First-principles data

an isolated neutral Li–Fe atom pair (head-on impact, CM-frame energies, lowest electronic state obtained) was studied in scalar-relativistic r²SCAN (remark: not checked against measurements), where its minimum internuclear distance at a collision energy of 1 eV equals 1.534 Å, its minimum internuclear distance at a collision energy of 3 eV equals 1.337 Å, its minimum internuclear distance at a collision energy of 10 eV equals 1.066 Å, its minimum internuclear distance at a collision energy of 30 eV equals 0.838 Å, its minimum internuclear distance at a collision energy of 100 eV equals 0.609 Å and its minimum internuclear distance at a collision energy of 300 eV equals 0.4163 Å.
an isolated neutral F–Kr atom pair (head-on impact, CM-frame energies, lowest electronic state obtained) was studied in scalar-relativistic MP2 (remark: not checked against measurements), where its minimum internuclear distance at a collision energy of 1000 eV equals 0.4354 Å and its minimum internuclear distance at a collision energy of 3000 eV equals 0.2841 Å.
Within scalar-relativistic PBE0, an isolated neutral Br–Xe atom pair (head-on impact, CM-frame energies, lowest electronic state obtained) (remark: not checked against measurements) is found to have a minimum internuclear distance at a collision energy of 1 eV of 2.450 Å, a minimum internuclear distance at a collision energy of 3 eV of 2.204 Å, a minimum internuclear distance at a collision energy of 10 eV of 1.886 Å, a minimum internuclear distance at a collision energy of 30 eV of 1.571 Å, a minimum internuclear distance at a collision energy of 100 eV of 1.236 Å and a minimum internuclear distance at a collision energy of 300 eV of 0.946 Å.
an isolated neutral Sc–Lu atom pair (head-on impact, CM-frame energies, lowest electronic state obtained) was studied in scalar-relativistic CCSD(T) (remark: not checked against measurements), where its minimum internuclear distance at a collision energy of 1 eV equals 2.141 Å, its minimum internuclear distance at a collision energy of 3 eV equals 1.889 Å, its minimum internuclear distance at a collision energy of 10 eV equals 1.624 Å, its minimum internuclear distance at a collision energy of 30 eV equals 1.354 Å, its minimum internuclear distance at a collision energy of 100 eV equals 1.066 Å and its minimum internuclear distance at a collision energy of 300 eV equals 0.833 Å.